Crystal & Symmetry & System & Functional & Calculated band gap [eV] & lab value \\
\hline
Ca4GeBr4 & P-43m & - & DFT-PBEsol & 0.37 & - \\
Mg2Cd2SeTe3 & C2 & - & DFT-PBEsol & 1.37 & - \\
Ge$_{2}$SbTe$_{5}$V & P3m1 & (0001) biaxial strain, ε = -2.25% & SCAN & 0.00 & - \\
Ba$_{2}$O$_{6}$SnTa & P4/mmm & - & LAK & 0.00 & - \\
O$_{6}$Sc$_{2}$SrTi & R3 & - & hybrid DFT (HSE06) & 5.19 & - \\
O$_{6}$SnSr$_{2}$Ti & Pmm2 & - & PBE0 & 4.41 & - \\
Hf2Mo2CN & Cmmm & - & DFT (r2SCAN) & 0.00 & - \\
Al$_{2}$La$_{3}$O$_{9}$Ti & Cmmm & - & DFT-PBEsol & 0.00 & - \\
Bi$_{2}$Sb$_{2}$Se$_{3}$Te$_{3}$ & Cm & at p = 1.5 GPa & HSE06@PBE & 0.40 & - \\
GeSi2N4 & Pm & - & PBE+D3 & 3.83 & - \\
In3GaN4 & P3m1 & - & DFT (r2SCAN) & 0.30 & - \\
H$_{2}$O$_{3}$Se & P1 & at p = 2 GPa & PBE0@PBE & 6.63 & - \\
CoFe$_{3}$Ni$_{8}$ & P2/m & (010) biaxial strain, ε = +3% & DFT-PBE & 0.00 & - \\
AlCa$_{2}$NbO$_{6}$ & P4/mmm & - & DFT-PBEsol & 1.14 & - \\
Ge$_{2}$SbTe$_{5}$Y & P3m1 & - & rev-vdW-DF2 & 0.50 & - \\
GaIn$_{2}$N$_{4}$Y & Pm & under uniaxial strain of -1% in the [001] direction & DFT (r2SCAN) & 1.03 & - \\
Cl$_{4}$CuIn & P2/m & - & DFT (LDA) & 0.56 & - \\
Ga$_{5}$InP$_{6}$ & R3 & - & DFT (r2SCAN) & 1.68 & - \\
rock-salt LaP & Fm-3m & - & rSCAN & 0.00 & - \\
CRuS & Pmn2$_{1}$ & - & DFT (r2SCAN) & 0.00 & - \\
anatase TiO2 & I41/amd & -3% biaxial strain in the (100) plane & GFN1-xTB (tight binding) & 1.61 & unstrained TiO2 (anatase, I41/amd): band gap 3.2 eV (bulk) \\
PtSe & P4$_{2}$/mmc & fixed PtS cell & HSEsol & 1.30 & - \\
Au$_{2}$Pt & P6$_{3}$/mmc & - & DFT-PBE & 0.00 & - \\
rhombohedral MoS$_{2}$ & - & - & optB88-vdW & 0.90 & - \\